| crystal | space group | method | result |
|---|---|---|---|
| Y2ZnGa | Amm2, no. 38 | hybrid DFT (HSE06) | lowest optical phonon frequency at Γ (imaginary shown as negative) 108.0 1/cm |
| Mg6HgSe3Te4 | R3m, no. 160 | DFT-PBEsol | atomic volume 30.4 Å³/atom |
| W2Ag2CuAl3 | P4mm, no. 99 | DFT (r2SCAN) | electronic density of states near the Fermi level (within about 0.2 eV) 0.492 states/eV per atom |
| Ta3Au2 | I4/mmm | DFT-PBEsol | calculated E_g 0.00 eV |